Computed values

compound & case & theory & remark & result \\
\hline
gaseous ZrCl2(OEt) & name: dichloro(ethoxo)zirconium & r2SCAN-D4//ωB97X-D3(BJ) & not checked against measurements & first vertical ionization energy 7.24 eV; adiabatic ionisation energy 6.99 eV; vertical electron affinity EA_v 0.66 eV; AEA 0.73 eV; first VDE of the corresponding monoanion 0.78 eV \\
gaseous ZrCp(NH2)2 & name: diamido(cyclopentadienyl)zirconium & PBE0-D3(BJ)//ωB97X-D3(BJ) & not checked against measurements & first vertical ionization energy 5.65 eV; adiabatic ionisation energy 5.57 eV \\